DFT results

## K3H2F (100) (Immm), 5.8 Å thick film
r²SCAN results
surface energy per unit area: 0.39 J/m2

## CuSr2O2ClI (100) (I4mm), 5.9 Å thick film
r²SCAN results
D(E) averaged from about 0.2 eV below to about 0.2 eV above EF: 0.318 states/eV per atom